First-principles data

Q: What does PBEsol give for orthorhombic Cs2HgBr (Cmcm, #63)?
A: The compression modulus is 8 GPa.

Q: What does vdW-DF2 give for As (P21/c)?
A: The compression modulus is 22 GPa.
Measurements on As (R-3m) find a bulk modulus of 63.1 GPa (298 K).

Q: What does SevenNet-0 (machine-learned potential) give for orthorhombic Rb2MgHF3 (Immm, #71)?
A: The compression modulus is 32 GPa.

Task: estimate the PBEsol result for orthorhombic ordered ZnSe0.125Te0.875 (Pmm2, #25).
Answer: compression modulus 52 GPa

Q: What does r2SCAN give for tetragonal MnPdNi4 (P4mm, #99)?
A: The compression modulus is 185 GPa.

Task: estimate the EAM (force field) result for monoclinic Mo4Pd5Pt3 (C2, #5).
Answer: compression modulus 170 GPa

Q: What does rVV10 give for rhombohedral SnZrO3 (R-3, #148)?
A: The compression modulus is 41 GPa.

Task: estimate the EAM (force field) result for monoclinic Fe2Co3Ni2 (C2/m, #12).
Answer: compression modulus 159 GPa

Q: What does SevenNet-l3i5 (machine-learned potential) give for orthorhombic IrCoNiAl3 (Amm2, #38)?
A: The compression modulus is 191 GPa.

Q: What does PBEsol give for tetragonal Mg4AlSn (P4/mmm, #123)?
A: The compression modulus is 42 GPa.

Q: What does MACE-MPA-0 (machine-learned potential) give for Ba4Sn11Ge (Imm2)?
A: The compression modulus is 36 GPa.

Task: estimate the PBEsol result for rhombohedral Mg2LaZn2Sn2 (R-3m, #166).
Answer: compression modulus 57 GPa

Task: estimate the PBEsol result for Mg4GaSn (P4/mmm).
Answer: compression modulus 43 GPa

Task: estimate the PET-OMat-S (machine-learned potential) result for tetragonal HfZrCoSi2 (I-4m2, #119).
Answer: compression modulus 147 GPa

Task: estimate the PBEsol result for GdNi4As2 (P42/mnm).
Answer: compression modulus 164 GPa

Q: What does PET-OMAD-S (machine-learned potential) give for CdZn3Se3Te (R3m)?
A: The compression modulus is 56 GPa.

Task: estimate the PBEsol result for InGa3PSb3 (P1) (remark: doubtful: it relaxed to a cell whose proportions differ from the given one's by over 8%).
Answer: compression modulus 53 GPa

Task: estimate the PET-OMAD-S (machine-learned potential) result for orthorhombic ScTe2 (Immm, #71).
Answer: compression modulus 54 GPa

Q: What does SevenNet-l3i5 (machine-learned potential) give for monoclinic LaCu2F6 (C2/m, #12)?
A: The compression modulus is 47 GPa.

Q: What does SevenNet-0 (machine-learned potential) give for orthorhombic Hf6MnVN2 (Amm2, #38)?
A: The compression modulus is 136 GPa.

Q: What does PBEsol give for orthorhombic Fe2Co2Pd4As3P (Fmm2, #42)?
A: The compression modulus is 189 GPa.

Task: estimate the PET-OMAD-S (machine-learned potential) result for monoclinic Mg2Cd4Se2S3Te (Cm, #8).
Answer: compression modulus 51 GPa

Task: estimate the EAM (force field) result for orthorhombic Fe3Ni3Pd2 (Cmmm, #65).
Answer: compression modulus 148 GPa

Q: What does PET-OMAD-S (machine-learned potential) give for orthorhombic SrZnGa2 (Cmcm, #63)?
A: The compression modulus is 50 GPa.